Simulation summary

[PBE+U] orthorhombic Y₂FeSbO₇ [Imma]: net magnetization = 0.00 Bohr magnetons per atom
[PBE+D3(BJ)] trigonal TiSnS₄ [P3m1], under uniaxial strain of -2.25% in the [112̄0] direction: lattice parameter along the a axis = 3.523 Å, unit-cell parameter c = 11.54 Å, ρ = 4.005 g/cm³, average nearest-neighbour interatomic distance = 2.481 Å, minimum first-shell coordination distance d_min of Sn = 2.530 Å, longest Sn–X distance (X = first-shell neighbor) = 2.552 Å